Calculated properties

At the PBEsol level, TaCr₄Al₃ (space group P4/mmm) shows a D(E) averaged from about 0.2 eV below to about 0.2 eV above EF of 0.682 states/eV per atom, a spin polarization around the Fermi energy of -2.55 %, a maximum local spin moment of 2.505 Bohr magnetons and an orbital magnetic moment μL of the most magnetic species of -0.025 Bohr magnetons.

According to rev-vdW-DF2, HfSnTe₄ (space group C2/m) (remark: doubtful) has a D(E) averaged from about 0.2 eV below to about 0.2 eV above EF of 0.433 states/eV per atom.

According to r2SCAN, TaVNi₆ (space group Pmm2) (+2.4% (010) biaxial strain) has a D(E) averaged from about 0.2 eV below to about 0.2 eV above EF of 0.720 states/eV per atom, a strain energy of 17.13 meV atom⁻¹ and a half-trace of the in-plane stress tensor (compression negative) of 9.763 GPa.

At the vdW-DF-C09 level, Ge₃C₂ (space group I4̄m2) shows a D(E) averaged from about 0.2 eV below to about 0.2 eV above EF of 0.261 states/eV per atom.

According to LDA, VSn₂Se₆ (space group P3̄1m) (remark: not the ground state; doubtful) has a D(E) averaged from about 0.2 eV below to about 0.2 eV above EF of 0.553 states/eV per atom.

According to r2SCAN, LaSn (space group Cmcm) has a D(E) averaged from about 0.2 eV below to about 0.2 eV above EF of 0.742 states/eV per atom and an average vF of 3.537 10⁵ m/s.

At the PBEsol level, CsCuAs (space group C2/m) shows a D(E) averaged from about 0.2 eV below to about 0.2 eV above EF of 0.681 states/eV per atom, a Hill shear modulus of 11.44 GPa, a Young's modulus (Voigt–Reuss–Hill average) of 29.50 GPa, a VRH Poisson's ratio of 0.289, a longitudinal wave velocity of the polycrystalline aggregate of 2.773 km s⁻¹ and a transverse sound velocity vt of the polycrystalline aggregate of 1.511 km s⁻¹.

According to LDA, TiVSi (space group P4/nmm) has a D(E) averaged from about 0.2 eV below to about 0.2 eV above EF of 0.499 states/eV per atom.

At the PBEsol level, MnPd (space group P4/mmm) (+3% (001) biaxial strain) (remark: not the ground state) shows a D(E) averaged from about 0.2 eV below to about 0.2 eV above EF of 0.539 states/eV per atom, an average vF of 5.454 10⁵ m/s, a spin polarization around the Fermi energy of -45.24 %, a maximum local spin moment of 3.965 Bohr magnetons, a strain energy of 1.033 meV atom⁻¹ and a half-trace of the in-plane stress tensor (compression negative) of -0.233 GPa. Experimentally, unstrained MnPd (CuAuI type, P4/mmm) has an ordered moment of 4.4 μB (for Mn, 298 K, neutron diffraction).

According to HLE17, Zr₅N₄ (space group R3̄m) has a D(E) averaged from about 0.2 eV below to about 0.2 eV above EF of 0.523 states/eV per atom.

At the WC level, Al₃Te₂Se₂ (space group C2/m) (+1.5% (100) biaxial strain) shows a D(E) averaged from about 0.2 eV below to about 0.2 eV above EF of 0.224 states/eV per atom, a strain energy of 3.635 meV atom⁻¹ and a half-trace of the in-plane stress tensor (compression negative) of 1.544 GPa.

According to r2SCAN+D3(BJ), Y₂ScIrIn₃Sn₂ (space group Amm2) has a D(E) averaged from about 0.2 eV below to about 0.2 eV above EF of 0.264 states/eV per atom.